Crystal & Space group & System & Method & Remark & Result \\
\hline
orthorhombic LuMg$_{2}$Ni & Cmcm, No. 63 & - & DFT (r2SCAN) & - & ΔE$_{f}$ -0.24 eV per atom \\
tetragonal Tl$_{2}$SrCl$_{4}$ & I4/mmm, No. 139 & gap: HSE06, wavelength: 589, thickness: 500 & r2SCAN+rVV10 with independent particles and HSE06's gap, where absorption reaches 1 per μm & by direct transitions alone, 0.45 eV above the indirect gap & photon energy at α = 1 × 10⁴ cm⁻¹ 4.60 eV \\
rhombohedral CdGaSbS & R3m, No. 160 & - & r2SCAN+rVV10 & - & lowest zone-centre optical mode frequency 44 cm^-1; top of the phonon spectrum at Γ with the LO–TO correction applied 344 cm^-1 \\
Sc4Ru7Ge6 & Im-3m & - & DFT (r2SCAN) & - & mass density 8.24 g/cm³; E$_{compound}$ − E$_{competing}$ phases 12 meV/atom; cohesive energy of the solid 5.56 eV per atom; total DOS at the Fermi energy 0.67 per eV per atom \\
Ba2HfTiO6 & Fm-3m & - & DFT (r2SCAN) & - & calculated Kane energy at the minimum direct band gap 0.00 eV \\
orthorhombic TiNiB & Cmcm, No. 63 & compare: mixture & PBEsol against the same mixture & - & formation energy with respect to competing phases (PBEsol) 69 meV/atom \\
cubic CsSnCl3 & Pm-3m & - & r2SCAN+rVV10 with independent particles and HSE06's gap & - & ion-clamped dielectric constant within the independent-particle approximation (IPA) 5.06; polarization anisotropy of the absorption onset 0.00 eV; absorption coefficient at 589 nm 8.43 per μm \\
orthorhombic CaPtSi & Pnma, No. 62 & - & r2SCAN+rVV10 & - & integrated solar absorptance A$_{sol}$ of an optically flat surface 41 %; plasmonic figure of merit −ε′/ε″ at 633 nm 0.58; 633 nm reflectivity 59 %; daylight transmittance at a film thickness of 10 nm 45 %; 633 nm reflectivity contrast between light polarizations 23 points \\
V3AlC & Pm-3m & wavelength: 450, thickness: 10 & DFT-PBEsol & - & C* 7; integrated solar absorptance A$_{sol}$ of an optically flat surface 45 %; daylight transmittance at a film thickness of 10 nm 17 %; width of the photon-energy range with indefinite permittivity 0.00 eV; 450 nm reflectivity contrast between light polarizations 0 points \\
Ag3TeS3I & R3m & - & hybrid DFT (HSE06) & - & calculated E$_{g}$^dir 1.92 eV \\
cubic BaTl$_{3}$ & Pm-3m, No. 221 & - & DFT (r2SCAN) & - & total magnetic moment per atom 0.00 μ_B/atom \\
triclinic Cd$_{2}$B$_{5}$O$_{9}$I·H$_{2}$O & P1, No. 1 & gap: HSE06, wavelength: 532, thickness: 500 & DFT-PBEsol & - & calculated Kane energy at the minimum direct band gap 0.75 eV \\